Simulation summary

DFT-r2SCAN predicts that gamma-silicon nitride has a minimum optical phonon frequency ω_min at the Γ point (imaginary modes negative) of 319.4 1/cm, an average ε∞ of 4.904, a mean long-wavelength refractive index of 2.215 and a refractive index difference ne − no of 0.000. In experiments on Si3N4 (amorphous), the electronic permittivity is 4.2 and the refractive index is 2.05 (infrared).